AsTeSe2 (space group P1); HSE06 + SOC; undoped Seebeck coefficient (best conducting, 600 K) -816 μV/K; undoped Seebeck coefficient (second, 600 K) 596 μV/K; undoped Seebeck coefficient (third, 600 K) 485 μV/K
SrZnPF (space group P4/nmm); GW (G0W0 from r²SCAN); calculated least direct gap 2.11 eV